Calculated properties

Compound  Space group  Case  Method  Remark  Work function [eV]
intermetallic Sc₃Zr (11-20) surface  P-6m2, hexagonal  9.8-Å-thick slab  r2SCAN meta-GGA  -  3.15
hafnium molybdenum nitride (HfMo₂N₃)  P6₃22, hexagonal  (10-10) surface, 4.3-Å-thick slab  WC  -  3.35
La2Y3  R-3m  (0001) surface, 14.5 Å film  r2SCAN meta-GGA  -  3.45
ZrIrP  Pnma  (100) surface, 9.7 Å film  optB88-vdW  -  4.32
intermetallic MgYNiCu (110) surface  F-43m, cubic  11.4-Å-thick slab  r2SCAN+rVV10  -  3.32
intermetallic ZrNi₂Cu (100) surface  I4/mmm, tetragonal  5.7-Å-thick slab  HSE06 hybrid DFT  -  3.87
intermetallic Ba₄Rh₂AuZn (11-20) surface  P-6m2, hexagonal  11.3-Å-thick slab  GGA-PBEsol  -  2.67
intermetallic Np₂Ni₂In (100) surface  P4/mbm, tetragonal  3.5-Å-thick slab  r2SCAN meta-GGA  not the ground state  2.70